Simulation summary

GaPt2Y, film, in (10-10) orientation,, about 11 Å thick (on the ordered crystal's own axes), with Au for the outermost Pt; DFT-PBEsol; density of states within about 0.2 eV of the Fermi level 0.553 states/eV per atom
GeRh2, film, in (100) orientation,, about 11 Å thick, with Ir for the outermost Rh; WC; density of states within about 0.2 eV of the Fermi level 0.896 states/eV per atom
NiPTa (Pnma, orthorhombic), (010) surface, 7.1 Å film; DFT (r2SCAN); density of states within about 0.2 eV of the Fermi level 0.547 states/eV per atom
AuCa2Ga (Amm2, orthorhombic); PBEsol+D3; density of states within about 0.2 eV of the Fermi level 0.796 states/eV per atom; mean Fermi velocity 4.307 10⁵ m/s
Au3Sn4 (C2/m, monoclinic), (100) surface, 7.5 Å film; HSEsol; density of states within about 0.2 eV of the Fermi level 0.434 states/eV per atom
AgAuPd (C2, monoclinic), (100) surface, 4.6 Å film; DFT-PBEsol; density of states within about 0.2 eV of the Fermi level 0.472 states/eV per atom
Co5Ni2, film, in (001) orientation,, about 11 Å thick ({210} on the underlying cubic axes), with Ru for the outermost Co; DFT (r2SCAN); density of states within about 0.2 eV of the Fermi level 0.814 states/eV per atom; spin polarisation near the Fermi level -66.23 %; largest spin moment on one atom 2.024 μB
Nb2Ru5Ti3 (P4/mmm, tetragonal), (110) surface, 8.7 Å film; SOGGA; density of states within about 0.2 eV of the Fermi level 0.719 states/eV per atom
Mo3Ta5 (C2/m, monoclinic), (010) surface, 4.8 Å film; DFT-PBEsol; density of states within about 0.2 eV of the Fermi level 0.854 states/eV per atom
Mo2Ti3Zn (P4/mmm, tetragonal), (101) surface, 6.0 Å film; DFT-PBEsol (remark: doubtful: the average over energy may be far from the value at the Fermi level itself, and can even change the other way); density of states within about 0.2 eV of the Fermi level 1.133 states/eV per atom
Hf5Rh4Ti (P4/mmm, tetragonal), (101) surface, 9.6 Å film; DFT (r2SCAN); density of states within about 0.2 eV of the Fermi level 0.871 states/eV per atom
Ga8GePt6 (R-3, rhombohedral), (10-11) surface, 11.8 Å film; hybrid DFT (HSE06); density of states within about 0.2 eV of the Fermi level 0.247 states/eV per atom